{"formula": "IrTa", "sg": "Cmcm, no. 63", "xc": "rSCAN", "formation energy from the elements [eV per atom]": -0.66}
{"formula": "HgSnCd2S2Te2", "sg": "Cm, no. 8", "xc": "HSE06", "formation energy from the elements [eV per atom]": -0.37}
{"formula": "ZnCdMg2S4", "sg": "Amm2, no. 38", "xc": "r²SCAN+D3(BJ)-ATM", "remark": "doubtful: it includes the strain energy of another functional's geometry", "formation energy from the elements [eV per atom]": -1.30}
{"formula": "CdZnBe2S4", "sg": "Pm, no. 6", "xc": "PBEsol", "formation energy from the elements [eV per atom]": -0.88}
{"formula": "Y2O3", "sg": "P63/mmc", "experiment": "Y2O3 (cubic, Ia-3): formation enthalpy -455.4 kcal/mol (298 K)", "xc": "RPA@r²SCAN", "formation energy from the elements [eV per atom]": -3.79}
{"formula": "AuAgCu10", "sg": "C2/m, no. 12", "xc": "PBEsol", "formation energy from the elements [eV per atom]": 0.02}
{"formula": "SrAl2Zn2Ga2", "sg": "R-3m", "xc": "PET-OMat-S (machine-learned potential)", "formation energy from the elements [eV per atom]": -0.19}
{"formula": "CdPb4STe4", "sg": "R-3m, no. 166", "xc": "PET-OMat-S (machine-learned potential)", "formation energy from the elements [eV per atom]": -0.40}
{"formula": "Cu2AuMg", "sg": "I-4m2, no. 119", "xc": "LDA+SOC", "remark": "doubtful: it includes the strain energy of another functional's geometry", "formation energy from the elements [eV per atom]": -0.22}
{"formula": "Au2Ca3SrSb2", "sg": "P-4m2, no. 115", "xc": "PET-OMAD-S (machine-learned potential)", "formation energy from the elements [eV per atom]": -0.90}
{"formula": "K2CdGeS4", "sg": "I-4", "xc": "r²SCAN", "formation energy from the elements [eV per atom]": -1.03}
{"formula": "TaHfTiSe6", "sg": "P3m1, no. 156", "xc": "vdW-DF3-opt2", "formation energy from the elements [eV per atom]": -1.11}
{"formula": "Li2Sr2PBi", "sg": "P-6m2", "xc": "PBEsol", "formation energy from the elements [eV per atom]": -0.88}
{"formula": "AlInY2", "sg": "Amm2, no. 38", "xc": "r²SCAN", "formation energy from the elements [eV per atom]": -0.55}
{"formula": "IrCoHf2La", "sg": "Cmcm, no. 63", "xc": "PBEsol", "formation energy from the elements [eV per atom]": -0.49}
{"formula": "SnCdNa2S3Se", "sg": "Cm, no. 8", "xc": "PBEsol", "formation energy from the elements [eV per atom]": -0.74}
{"formula": "AlPtCaLa", "sg": "R3m, no. 160", "xc": "HSE06", "remark": "doubtful: it includes the strain energy of another functional's geometry", "formation energy from the elements [eV per atom]": -0.75}
{"formula": "RhCaO6I", "sg": "P312, no. 149", "xc": "PBEsol", "formation energy from the elements [eV per atom]": -1.28}
{"formula": "CuGeSiP3", "sg": "Cm, no. 8", "xc": "HSE06", "formation energy from the elements [eV per atom]": -0.19}
{"formula": "ZrSSe", "sg": "P3m1, no. 156", "xc": "RPA@r²SCAN", "formation energy from the elements [eV per atom]": -1.66}
{"formula": "La2Ag", "sg": "P4/mmm, no. 123", "xc": "HSE06", "formation energy from the elements [eV per atom]": -0.18}
{"formula": "TiRu2IrAl2", "sg": "Cmmm", "xc": "r²SCAN+SOC", "formation energy from the elements [eV per atom]": -0.93}
{"formula": "Al3In4PAs6", "sg": "R3m, no. 160", "xc": "PBEsol", "formation energy from the elements [eV per atom]": -0.28}
{"formula": "Y2In2S", "sg": "R-3m", "xc": "r²SCAN", "formation energy from the elements [eV per atom]": -1.09}